Computed values

Zn4IrMn in C2/m, under uniaxial strain of +1.5% in the [100] direction
functional: DFT-r2SCAN
density of states N(E) averaged over approximately E_F ± 0.4 eV: 0.228 states/eV per atom
largest atomic spin magnetic moment: 4.009 μ_B
energy relative to the unstrained structure: 1.676 meV atom⁻¹
uniaxial stress (+ tensile, − compressive): 2.600 GPa

Y2SrS3 in P-3m1, P3m1 chemical order, 33% hetero-pairs
functional: DFT-r2SCAN
remark: doubtful: a label or description may not fit the structure that was computed
density of states N(E) averaged over approximately E_F ± 0.4 eV: 0.345 states/eV per atom
energy relative to the P-3m1 ordering with 33% unlike pairs: 5.374 meV atom⁻¹

TaSn2VTe7Se in Pm, pressure: 2 GPa
functional: rev-vdW-DF2
density of states N(E) averaged over approximately E_F ± 0.4 eV: 0.524 states/eV per atom

InAlCu4S6 in Cm, under uniaxial strain of +1% in the [001] direction
functional: DFT-PBEsol
density of states N(E) averaged over approximately E_F ± 0.4 eV: 0.496 states/eV per atom
energy relative to the unstrained structure: 0.450 meV atom⁻¹
uniaxial stress (+ tensile, − compressive): 0.767 GPa